Computed values

compound & space group & system & functional & remark & result \\
\hline
amorphous In-Zn-O with In:Zn = 1:3 & - & O atom (bonded to 2 In and 2 Zn; 2.94 Å from the defect) at interstitial H (charge +1; as a hydroxyl; nearest metals Zn at 2.2 Å, Zn at 2.3 Å, In at 2.7 Å, In at 2.8 Å and Zn at 2.9 Å) & r2SCAN meta-GGA & not checked against measurements; a learned potential made the glass; without the cell's charged background, about 0.2 eV higher per unit of positive charge; with the core hole its sign may differ & O 1s binding energy shift in the initial-state approximation, relative to the O mean in the pristine film 0.02 eV; ΔE$_{B}$(O 1s, initial state) with respect to the same site in the defect-free cell 0.05 eV \\
Br–Ir pair (neutral atoms, isolated) & - & lowest of the calculated electronic states & scalar-relativistic r²SCAN & - & excitation energy from the lowest to the next electron configuration found at 1.8 Å 0.53 eV; excitation energy from the lowest to the next electron configuration found at 2 Å 0.06 eV; excitation energy from the lowest to the next electron configuration found at 2.2 Å 0.10 eV \\
reaction of adsorbed H$_{2}$ with adsorbed F to give adsorbed HF and adsorbed H on Mo(110) pre-covered with 10.7 F atoms per nm² & - & surface cell area 1.12 nm² & harmonic transition-state theory on r²SCAN+rVV10//rev-vdW-DF2 & the same calculation in rev-vdW-DF2 missed its lab check on clean surfaces' barriers; an adsorbed state may be short-lived; the layer has a lower arrangement that the search missed & log10(k$_{rev}$/s⁻¹) at 300 °C, per site at unit coverages 8.1 \\
Ta & Im-3m & unsupported 0.23-nm-thick nanosheet with (110) faces, made, thickness 1 ML, temperature 300 K, current direction [1-1-1] & r2SCAN meta-GGA & not checked against measurements & ballistic Landauer conductance per width 6.92 G₀/nm; Sharvin conductance per unit cross section G$_{Sh}$/A 2.29 ×10¹⁵ S/m²; ballistic G/A as a fraction of the bulk value 1.34; conductivity relative to bulk at the same constant relaxation time 1.41 \\
amorphous InGaZnO4 of low density (5.24 g/cm³) & - & Ga atom (bonded to 4 O at 1.81 to 1.85 Å), defect-free, quenched sample 6 & LAK on r²SCAN geometries & such values missed their lab check; a learned potential made the glass & ⁷¹Ga C_Q 10.7 MHz \\
O-site vacancy in the amorphous phase of Ga$_{2}$O$_{3}$ & - & - & HSE06 (relaxed in HSE06) & a learned potential made the glass; not checked against measurements; in r2SCAN it would probably ionise first at most sites; a larger cell would probably lower r2SCAN's barrier at most sites & σ over sites of the lowest single-hop barrier for vacancy migration, charge 0 0.63 eV \\
clean Cu(111) & - & reaction HfCp(NMe2)3 → Hf(C5H5)(NMe2)2* + NMe2* (HfCp(NMe2)3 = (cyclopentadienyl)tris(dimethylamido)hafnium) at a full inhibitor layer of 3-hexyne (bound by hexyne → C6H9* + ½ H2; 2.7 per nm²), 1.48 nm² surface unit cell, gas-phase pressure of 10 Pa & transition-state theory on rev-vdW-DF2//r²SCAN+rVV10 & not checked against measurements; from a constrained structure, not a true saddle; the final products' energy is unknown; with estimated vibrations & log10 of the net rate per site in s⁻¹ at 150 °C, for this reaction in the absence of competing ones -33.7; log10 of the net rate per site in s⁻¹ at 250 °C, for this reaction in the absence of competing ones -28.3; log10 of the net rate per site in s⁻¹ at 350 °C, for this reaction in the absence of competing ones -24.6 \\
NH$_{2}$/NH-terminated β-Si$_{3}$N$_{4}$(0001) (6.0 NH$_{2}$/nm², 6.0 NH/nm²) & - & etch step (*N)2(*NH)SnF + H2O(g) → (*N)2SnF(OH)···*NH2 (H2O adding across the Sn-N back bond (to *NH); Sn in place of the reacting Si atom), 1.50 nm² surface cell & HSE06-D3(BJ)//r²SCAN+rVV10 & r2SCAN+rVV10 missed its lab check on barriers & activation barrier relative to the adsorbed reactants 0.60 eV; transition state energy E$_{TS}$ referenced to the free reactants 0.19 eV; ΔE‡_rev 0.94 eV; effective activation energy E$_{a}$,eff (greatest rise from any state to any later state) 0.60 eV \\
silicon-doped tetragonal-phase Hf$_{0.5}$Zr$_{0.5}$O$_{2}$ (P42/nmc), doping level 6.25% of cation sites & - & lattice-matched to the polar phase's (001) plane under 0% biaxial strain, own minimum-energy orientation, cation disorder from a single Hf$_{15}$Zr$_{15}$Si$_{2}$O$_{64}$ SQS & HSE06 on r²SCAN+rVV10 geometries & the same calculation in r2SCAN+rVV10 missed its lab check; the monoclinic phase is strongly distorted; the tetragonal cell is distorted, and is tetragonal only on average & energy with respect to the monoclinic-phase film 15.2 meV per formula unit \\
model native oxide of W: a-WO$_{3}$, 4.1 OH nm⁻² & - & reaction O-H* + MoCl5 → O-MoCl4* + HCl at a full inhibitor layer of butylphosphonic acid (bound by BuPO3H2 + OH* → PC4H10O3* + H2O; 1.4 per nm²), less one molecule per cell,, 1.46 nm² supercell & r²SCAN+rVV10 & one patch of a glass that a learned potential made & reacting H-Cl distance at the transition state 1.46 angstrom; reacting Mo-O distance at the transition state 1.98 angstrom; reacting O-H distance at the transition state 1.32 angstrom; reacting Mo-Cl distance at the transition state 2.69 angstrom \\
amorphous In$_{2}$O$_{3}$ & - & O atom (neighbours In at 2.13 Å (which has 6 O), In at 2.13 Å (5 O), In at 2.21 Å (6 O), In at 2.31 Å (5 O); 2.99 Å from the defect) at an O vacancy holding one H (charge +1; as H on metal; the missing O was bonded to 4 In; nearest metals In at 2.2 Å, In at 2.2 Å, In at 2.4 Å, In at 2.6 Å and In at 3.6 Å) & LAK on r²SCAN geometries & such values missed their lab check; a learned potential made the glass; includes a lasting rearrangement of the glass; the sign means little, as η is near 1 & nuclear quadrupole coupling constant C_Q of ¹⁷O 2.73 MHz; EFG tensor asymmetry 0.91 \\
reaction [Ta(C$_{2}$O$_{4}$)(OH)$_{3}$(H$_{2}$O)] + C$_{2}$H$_{2}$O$_{4}$ ⇌ [TaO(C$_{2}$HO$_{4}$)(C$_{2}$O$_{4}$)(H$_{2}$O)$_{2}$] + H$_{2}$O in aqueous solution & - & ligand, in any protonation state: oxalate & PBE0-D3(BJ)/SMD//B3LYP-D4 with no outer waters & not checked against measurements, and ωB97M-V/SMD's mean absolute error on binding constants is 8.1 log units & log K at 25 °C -3.8 \\
methyl-functionalized amorphous SiO$_{2}$ (model of SiOCH) with 2.8 Si-CH$_{3}$/nm² and 1.4 OH/nm² & - & reaction O-H* + CoCp2 → O-Co(C5H5)* + CpH (CoCp2 = bis(cyclopentadienyl)cobalt) at a full inhibitor layer of (dimethylamino)trimethylsilane (bound by SiMe3(NMe2) + H* → SiC3H9* + C2H7N; 0.7 per nm²), 1.45 nm² supercell & HSE06-D3(BJ)//r²SCAN+rVV10 & not checked against measurements; its electronic state is in doubt; one patch of a glass that a learned potential made; the slab may have a lower form & ΔE, separated reactants → separated products 1.28 eV \\
MoSi$_{2}$ & - & (4 3 -3)-oriented surface, C11b structure, unreconstructed, vicinal to (110) & DFT (PBEsol) & not checked against measurements & E$_{vac}$ − E$_{F}$ 4.2 eV \\
(0001)-oriented 4H-SiC with all top-layer Si atoms capped 1:1 by H & - & Xe atom (no bond to the surface) of reacted XeF2 (split into Xe (with no bond to the surface), HF (with H from the slab, with no bond to the surface) and F (on Si)), θ = 1.02 nm⁻² & HSE06 ΔSCF on r²SCAN+rVV10 geometries & not checked against measurements; other products may be lower & Xe 3d5/2 core-level shift with respect to Xe bound to 2 F atoms in gaseous XeF$_{2}$ -4.70 eV \\
Cl substituting for Al at the RuAl(110)/N-terminated TiN(111) coincidence interface & - & solute coverage 1 atom per 1.64 nm², 13:21 coincidence cell, 11.3° rotation, TiN strained 1.7% and -1.2% & RPBE & the same calculation in r2SCAN missed its lab check; an idealized interface, with no sites tried inside the TiN & Δ(2γ_int) per solute atom in the Rice-Wang model, solute on the RuAl fracture surface (negative = embrittling) -2.41 eV \\
N-transfer step from adsorbed HCN to the Ni(111) surface, HCN* → CH* + N* & - & - & rev-vdW-DF2 & not checked against measurements & energy of reaction with all species adsorbed separately 0.06 eV \\
the gas-phase dissociative ionization e⁻ + RuF(CO)3 → RuF(CO)2 + CO⁺ + 2 e⁻ & - & - & B2GP-PLYP-D3(BJ)//ωB97X-D3(BJ) & not checked against measurements & thermochemical reaction threshold ΔE(0 K) 15.12 eV \\
the reaction CH3NH2* → CH2NH2* + H* on Al-terminated RuAl(100) & - & - & optB88-vdW//rev-vdW-DF2 & the same calculation in rev-vdW-DF2 missed its lab check & E$_{TS}$ relative to the gas-phase reactant 0.40 eV \\
F⁻ formation from gaseous SiF$_{3}$Cl by electron-induced ion-pair dissociation, leaving SiF$_{2}$Cl⁺ & - & - & B2GP-PLYP-D3(BJ)//ωB97X-D3(BJ) & not checked against measurements & thermochemical reaction threshold ΔE(0 K) 12.02 eV \\
clean (0001)-oriented α-Al$_{2}$O$_{3}$ slab & - & etch step NF3(g) → F (on 1 Al) + NF2 (on 1 O) (NF3 breaking its N-F bond), 1.37 nm² surface cell & transition-state theory on r²SCAN+rVV10 & not checked against measurements; a lower path may exist & log10 of the rate of passing over the activation barrier in s⁻¹ per available site, gas reactant at 1 Torr, 250 °C 4.1; log10 of the rate of passing over the activation barrier in s⁻¹ per available site, gas reactant at 1 Torr, 600 °C 3.5; log10 of the rate constant (s⁻¹) from the adsorbed state at 25 °C 7.6; log10 of the rate constant (s⁻¹) from the adsorbed state at 250 °C 10.0; log10 of the rate constant (s⁻¹) from the adsorbed state at 600 °C 11.4 \\
Ga vacancy containing extra H near the interface of amorphous Al$_{2}$O$_{3}$ on amorphous InGa$_{3}$Zn$_{2}$O$_{8}$ & - & distance from interface 1 into the amorphous InGa$_{3}$Zn$_{2}$O$_{8}$: 2.2 Å & r2SCAN meta-GGA & one site in one model; the defect moves or rebonds away from this site; not checked against measurements & binding energy versus interstitial H 5.5 Å into amorphous InGa$_{3}$Zn$_{2}$O$_{8}$, positive if bound, E$_{F}$ at the center of the a-InGa$_{3}$Zn$_{2}$O$_{8}$ band gap 0.63 eV; E$_{bind}$ (> 0 if bound) relative to interstitial H 5.5 Å into amorphous InGa$_{3}$Zn$_{2}$O$_{8}$, E$_{F}$ at CBM (a-InGa$_{3}$Zn$_{2}$O$_{8}$) 0.63 eV \\
RuCp adsorbed on Ru(10-15) & - & - & rev-vdW-DF2 & - & adsorbate net charge from Bader charge analysis -0.21 e; work-function difference between the surface with and without the adsorbate, one adsorbate per 1.35 nm² -0.53 eV; maximum harmonic vibrational wavenumber of the adsorbate 3115 cm^-1 \\
PdAl & P213 & (201) surface, outer planes as cut: Pd/Pd/Al/Al at depths of 0.0/0.2/0.4/0.7 Å & rev-vdW-DF2 & not checked against measurements & E$_{vac}$ − E$_{F}$ 4.3 eV \\
single Sn_Al defect in the first atomic layer of RhAl(110) (Al/Rh termination) & - & - & RPBE on rescaled rev-vdW-DF2 geometries & the same calculation in rev-vdW-DF2 missed its lab check on pure metals & formation energy of substitutional Sn on the Al site (relative to bulk solid α-Sn and Al) 0.03 eV; segregation energy ΔE$_{seg}$ referenced to a like site 4.3 Å beneath the surface (negative values favour this site) -2.13 eV \\
the gas-phase silylation Ru(Me-amd)2(CO)2 + Si2H6 → Ru(Me-amd)(SiH3)(CO)2 + SiH3N(C(CH3)(NCH3))(CH3) & - & Me-amd: N,N'-dimethylacetamidinate & transition-state theory with Eckart tunneling on PBE0-D3(BJ)//ωB97X-D3(BJ) & not checked against measurements & log10 of the high-pressure-limit rate constant (cm³ molecule⁻¹ s⁻¹) at 100 °C -31.1; log10 of the high-pressure-limit rate constant (cm³ molecule⁻¹ s⁻¹) at 200 °C -27.9; log10 of the high-pressure-limit rate constant (cm³ molecule⁻¹ s⁻¹) at 300 °C -25.8; log10 of the high-pressure-limit rate constant (cm³ molecule⁻¹ s⁻¹) at 400 °C -24.3 \\
MgO & - & point defect P$_{\mathrm{O}}$, total magnetization (μB): 0 for q = +3, 1 for q = +2 & HSE06 hybrid DFT & it has rearranged away from the named sites; a lower electronic state was found; one charge is never the lowest (negative U); such values missed their lab check & reorganization energy in charge state +3, from the optimized geometry of charge state +2 2.94 eV; reorganization energy in charge state +2, from the optimized geometry of charge state +3 2.91 eV \\
the gas-phase dissociative ionization e⁻ + SiH2(OMe) → SiH2 + OCH3⁺ (rearranged) + 2 e⁻ & - & - & r²SCAN-D4//ωB97X-D3(BJ) & not checked against measurements & thermochemical reaction threshold ΔE(0 K) 11.27 eV \\
H$_{2}$F$_{3}$⁻ attack on the germanium model cluster GeH(GeH$_{3}$)$_{2}$-H in water with cleavage of the Ge–H bond & - & 1 M etchant, +3 explicit H2O, direct reaction, no adduct formed & LC-ωPBE-D3(BJ)/SMD//B3LYP-D4 & this method missed its lab check; ωB97M-V's barriers for Ge and SiGe are far above those from measured etch rates & ΔG‡(25 °C, largest rise from reactants or any earlier minimum) 141.5 kJ/mol; per-bond log10 TST rate (rate in s⁻¹) for 1 M etchant at T = 25 °C -12.0 \\
gas-phase dissociation BMe2(NMe2) → BMe(NMe2) + CH3 & - & - & PBE0-D3(BJ)//ωB97X-D3(BJ) & not checked against measurements & dissociation energy at 0 K 4.20 eV \\
CH$_{2}$CH(CH)O/Pt(111) adsorption system & - & - & rev-vdW-DF2 & some starts fell apart, so it may be short-lived & adsorbate net charge from Bader charge analysis -0.38 e; work-function difference between the surface with and without the adsorbate, one adsorbate per 1.29 nm² -0.44 eV; maximum harmonic vibrational wavenumber of the adsorbate 3009 cm^-1 \\
F⁻ formation from gaseous TaH$_{2}$F by electron-induced ion-pair dissociation, leaving TaH$_{2}$⁺ & - & - & r²SCAN-D4//ωB97X-D3(BJ) & not checked against measurements & thermochemical reaction threshold ΔE(0 K) 11.08 eV \\